1. CaBaGe (Pnma), 300 K: r²SCAN phonon frequency at which cumulative κ_lat reaches 50% of the total 28 cm-1, phonon frequency at which cumulative κ_lat reaches 90% of the total 87 cm-1
2. Sc2C (discandium carbide) (P-3m1), 600 K: r²SCAN phonon frequency at which cumulative κ_lat reaches 50% of the total 105 cm-1, phonon frequency at which cumulative κ_lat reaches 90% of the total 190 cm-1
3. Ho(OH)2Cl (P21/m), at 300 K: r²SCAN+rVV10 phonon frequency at which cumulative κ_lat reaches 50% of the total 54 cm-1, phonon frequency at which cumulative κ_lat reaches 90% of the total 158 cm-1
4. ULa6O12 (R-3), 600 K: r²SCAN phonon frequency at which cumulative κ_lat reaches 50% of the total 52 cm-1, phonon frequency at which cumulative κ_lat reaches 90% of the total 123 cm-1
5. GaAuHf (F-43m), 600 K: r²SCAN phonon frequency at which cumulative κ_lat reaches 50% of the total 46 cm-1, phonon frequency at which cumulative κ_lat reaches 90% of the total 101 cm-1
6. Li2CdSiS4 (Pmn21), at 600 K: r²SCAN phonon frequency at which cumulative κ_lat reaches 50% of the total 33 cm-1, phonon frequency at which cumulative κ_lat reaches 90% of the total 111 cm-1
7. MnSiO3 (Pbcn), at 300 K: r²SCAN+U phonon frequency at which cumulative κ_lat reaches 50% of the total 125 cm-1, phonon frequency at which cumulative κ_lat reaches 90% of the total 487 cm-1
8. Bi2Ba2O2S3 (C2/m), 300 K: r²SCAN+rVV10 phonon frequency at which cumulative κ_lat reaches 50% of the total 41 cm-1, phonon frequency at which cumulative κ_lat reaches 90% of the total 168 cm-1
9. TiDyO3Cl (C2/m), 300 K: r²SCAN phonon frequency at which cumulative κ_lat reaches 50% of the total 58 cm-1, phonon frequency at which cumulative κ_lat reaches 90% of the total 265 cm-1
10. V4Ag2SrO12 (P4/nbm), 300 K: r²SCAN phonon frequency at which cumulative κ_lat reaches 50% of the total 46 cm-1, phonon frequency at which cumulative κ_lat reaches 90% of the total 240 cm-1
11. Sr2CoNbO6 (Fm-3m), at 300 K: r²SCAN+U phonon frequency at which cumulative κ_lat reaches 50% of the total 124 cm-1, phonon frequency at which cumulative κ_lat reaches 90% of the total 353 cm-1
12. Bi2EuO4I (P4/mmm), 600 K: r²SCAN phonon frequency at which cumulative κ_lat reaches 50% of the total 67 cm-1, phonon frequency at which cumulative κ_lat reaches 90% of the total 304 cm-1
13. RhCrZnO4 (Imma), 600 K: r²SCAN+U phonon frequency at which cumulative κ_lat reaches 50% of the total 74 cm-1, phonon frequency at which cumulative κ_lat reaches 90% of the total 211 cm-1
14. TaScSr2O6 (P21/c), 600 K: r²SCAN phonon frequency at which cumulative κ_lat reaches 50% of the total 66 cm-1, phonon frequency at which cumulative κ_lat reaches 90% of the total 316 cm-1
15. Sn2PtRuNb2 (I-42d), 600 K: r²SCAN phonon frequency at which cumulative κ_lat reaches 50% of the total 54 cm-1, phonon frequency at which cumulative κ_lat reaches 90% of the total 139 cm-1
16. Ga2Mn3O8 (C2/m), 600 K: r²SCAN+U phonon frequency at which cumulative κ_lat reaches 50% of the total 76 cm-1, phonon frequency at which cumulative κ_lat reaches 90% of the total 282 cm-1